Compound  Symmetry  Case  Theory  Remark  Result
transition state of the gas-phase ligand exchange Ni(CH2CHCH2)Cp + SiH3N(CH3)2 → Ni(N(CH3)2)Cp + SiH3CH2CHCH2  -  singlet path  ωB97X-D3(BJ)  spin-contaminated  bond-forming Si···C distance 1.91 angstrom; Mayer bond order of the incipient Si···C bond 0.95
gas-phase dissociation IrCp(C2H4)(CO) → IrCp(C2H4) + CO  -  -  B2GP-PLYP-D3(BJ)//ωB97X-D3(BJ)  not checked against measurements  BDE at 0 K 2.85 eV
gaseous NbO⁺  -  triplet, cation of: niobium monoxide  ωB97M-V//ωB97X-D3(BJ)  the singlet is spin-contaminated, so the true gap is probably about twice this  singlet–triplet splitting ΔEST (singlet minus triplet, no ZPE) 0.35 eV
otherwise H-terminated 4H-SiC(11-20)  -  band of the bend of SiH bonded to three C (mixed with the motion of the slab's own bonds; skeletal bend at C bonded to four Si; the 3rd highest in wavenumber of 3 such; one mode per cell) at the reacting site after the step SiH4(g) → SiH3* + H* (at two bonded surface atoms (bare Si and bare C)), 1.1 nm² cell  PBEsol  the product may have lower forms; less sure, as it couples to atoms that were held  harmonic wavenumber 706 cm^-1
bilayer of WSSe (Se-W-S from the bottom) on MoSSe (S-Mo-Se from the bottom) sliding from AbA BcB to AbA CaC stacking  -  sites lettered from the bottom, anions in capitals, strained to a common lattice  optB86b-vdW  not checked against measurements  unit cell length a 3.229 angstrom; change in the electrostatic potential jump, upper minus lower vacuum 74.0 mV; switchable 2D polarisation (half the magnitude of the change in vertical dipole per unit area) 0.328 pC/m
amorphous In-Ga-Zn oxide (In:Ga:Zn = 1:4:1)  -  O atom (neighbours Ga at 1.82 Å (which has 3 O), Ga at 1.85 Å (4 O), Zn at 2.10 Å (5 O); 3.15 Å from the defect) at an O vacancy (charge +1; the missing O was bonded to 3 Ga; nearest metals Ga at 1.7 Å, Ga at 1.9 Å, Ga at 2.6 Å, Zn at 3.4 Å and Ga at 3.4 Å)  HSE06 on r2SCAN geometries  a learned potential made the glass; this form is never the stable one in HSE06  spin-up minus spin-down s-electron count in the atomic PAW sphere 0.002 electrons; atomic p spin population (PAW sphere) 0.066 electrons
silicon (100) surface, 2×1 dimer reconstruction, with one hydrogen atom on each dimer atom  -  reaction Si-H* + GeCl4 → Si-Cl* + GeHCl3, 1.18 nm² cell, gas at 10 Pa  transition-state theory on HSE06-D3(BJ)//r2SCAN+rVV10  r2SCAN+rVV10 missed its lab check on sticking probabilities  Arrhenius activation energy at 250 °C, relative to the adsorbed state 1.36 eV; log10(k/s⁻¹) from the adsorbed state at 250 °C -0.6; log10 of the backward rate constant (s⁻¹) at 250 °C -4.2; base-10 logarithm of the reactive sticking coefficient, 250 °C -12.8
XeF2 adsorbed on OH-terminated amorphous SiO2 (4.1 OH nm⁻²)  -  coverage 0.69 per nm², intact  HSE06-D3//r2SCAN+rVV10  the same calculation in r2SCAN+rVV10 missed its lab check; one small patch, and a learned potential made the glass; the surface is metastable, as it has a lower form; at best metastable, as a reacted form is lower in r2SCAN+rVV10  adsorption energy, defined as E(adsorbate/surface) − E(surface) − E(free adsorbate) -0.65 eV
N on O's site in amorphous In-Ga-Zn oxide (In:Ga:Zn = 2:3:1)  -  at an O site originally bonded to Ga at 1.94 Å, Ga at 2.06 Å, In at 2.23 Å, In at 2.37 Å  HISS  a learned potential made the glass; not checked against measurements, and a related check on crystals missed; a single hole may be bound too weakly; one site in one model  charge-state transition level (+1/0) under the CBM 0.66 eV; charge-state transition level (0/−1) under the CBM 1.53 eV; charge-state transition level (+1/0) referenced to the VBM 2.81 eV; charge-state transition level (0/−1) referenced to the VBM 1.94 eV
polar orthorhombic (Pca21) HfO2 with La on 12.5% of the cation sites and W on 6.25% of the cation sites  -  stress-free, one quasi-random Hf26La4W2O64 cell, uniform polarization reversal with oxygen crossing the cation planes, through Pbcm  r2SCAN+rVV10  not checked against measurements  polarization switching barrier 163.4 meV per formula unit; energy difference between the reversed and initial states at fixed dopant positions -2.2 meV per formula unit; ½ΔP on switching, c-axis component 74.1 μC cm⁻²
CH2CH(ads) → C2H2(ads) + H(ads) on IrAl(110) with mixed Al/Ir termination  -  -  r2SCAN+rVV10//rev-vdW-DF2  not checked against measurements  reaction energy with each species adsorbed separately -0.69 eV
the gas-phase reaction SiCl3(CH2CH2CH3) + Si(OH)(OSiH3)3 → Si(OSiH3)3(OSiCl2(CH2CH2CH3)) + HCl  -  second reactant: a molecular model of a lone silanol; surface modeled: silica  ωB97X-D3(BJ)  -  r_H–Cl (new bond in product 2) 1.28 angstrom; Mayer bond order between the newly bonded H and Cl atoms in the second product 0.99
tetragonal GeSi3  P-4m2  Ir_Ge, an ordered alloy  G0W0@r2SCAN + r2SCAN relaxation energies  spin-orbit coupling matters here, and is left out; less sure for a partly filled d or f shell; not converged with the cell's size; not checked against measurements  charge-state transition level (+1/0) referenced to the VBM 0.50 eV
a-InGaZnO4 (cooling rate 3 K/ps)  -  Ga atom (bonded to 4 O; 3.38 Å from the defect) at interstitial H (charge -1; as a hydroxyl; nearest metals Ga at 2.4 Å, Zn at 2.5 Å, Zn at 2.6 Å, In at 2.7 Å and In at 2.8 Å)  LAK on r2SCAN geometries  such values missed their lab check; a learned potential made the glass; metals trap two of the electrons, and in HSE06 such forms are almost never as stable as charge +1; includes a lasting rearrangement of the glass; the sign means little, as η is near 1  NQCC C_Q for Ga-71 -19.1 MHz
CsCl-type NiAl(110)/3.4 N atoms per nm²/CsCl-type NiAl(110) junction  -  listed from the bottom up, close-packed rows parallel  PBEsol + Landauer transport  the same calculation in r2SCAN missed its lab check on sharp joins of pure metals; an idealized interface  areal resistance 0.667 fΩ m²; mean electron reflectivity 40.8 %; Landauer conductance per unit area 0.6109 ×10¹⁵ S/m²
electron-impact cracking of InFBr2 gas to InFBr⁺ + Br + 2e⁻  -  -  ωB97M-V//ωB97X-D3(BJ)  not checked against measurements  minimum energy thermochemically required for the reaction at 0 K 11.39 eV
bulk InF3  R-3c  etch reaction InF3(s) + CH3OH(g) → InF2(OCH3)(g) + HF(g)  RPBE//r2SCAN+rVV10  only r2SCAN+rVV10 has a lab check's verdict  overall reaction energy per atom removed 2.26 eV
cubic NbC  Fm-3m  Mo_i  r2SCAN  -  q_Bader(Mo) 0.76 e; μ(Mo) 0.0 μ_B; relaxation volume 25.6 Å^3; nearest Mo–C separation 1.98 angstrom; nearest Mo–Nb separation 2.22 angstrom
the gas-phase silylation SiH(N(CH3)2)3 + SiH4 → CH3N(CH3)Si(N(CH3)2)(SiH3)N(CH3)CH3 + H2  -  -  r2SCAN-D4//ωB97X-D3(BJ)  not checked against measurements  Δ‡H at 298 K (singlet PES, referenced to separated reactants) 251.7 kJ mol⁻¹
gas-phase MoCl5⁺ production via e⁻ + MoCl5(NH2) → MoCl5⁺ + NH2 + 2e⁻  -  -  PBE0-D3(BJ)//ωB97X-D3(BJ)  not checked against measurements  minimum energy thermochemically required for the reaction at 0 K 10.55 eV
reaction Rh(acac)(cod)* → Rh(cyclo[CH2CH2CHCHCH2CHCHCH])(acac)* + H* on Rh(111) precovered with 2.5 CH3 per nm²  -  1.57 nm² cell, acac: acetylacetonate, cod: 1,5-cyclooctadiene  harmonic transition-state theory on RPBE//rev-vdW-DF2  the layer rearranges into a higher form than its reference, and a lower one may exist; the search may have missed a lower arrangement of the layer; may be too fast, as any rise to the separated fragments isn't counted; the reactant is unbound in this method, so this means little  log10 of the forward rate coefficient in s⁻¹ at 200 °C 0.7; log10 of the forward rate coefficient in s⁻¹ at 300 °C 2.8; log10 of the forward rate coefficient in s⁻¹ at 400 °C 4.3
WAl12  Im-3  -  RPBE//rev-vdW-DF2  -  E_f -0.07 eV per atom
bare Cu(111)  -  ordered monolayer of the thiol C7H8S (R-SH → RS* + ½ H2, R = benzyl)  rev-vdW-DF2  this kind of calculation missed its lab check; without the metal adatoms that real thiolates bind  grafting density giving the lowest per-molecule energy (of 3.64, 4.55 and 5.21) 4.55 molecules/nm²
isolated neutral As–I diatomic system  -  lowest electronic state found, classical scattering by the repulsive part of the potential, by centre-of-mass energy  scalar-relativistic MP2  not checked against measurements  momentum-transfer cross section at 100 eV 5.03 Å²; momentum-transfer cross section at 300 eV 3.12 Å²